alpha-aluminum oxide (R$\bar{3}$c), Ca–Si defect pair ($\mathrm{Ca_{Al}}$–$\mathrm{Si_{Al}}$), charge -1, spin 1/2, about C1 symmetry, nucleus: Si with 3 O at 1.67 to 1.75 Å, part of the defect and with the most spin
functional: r2SCAN on HSE06 geometries
remark: this charge is never the stable one
net spin on the atom (in its Voronoi cell): 0.517 electrons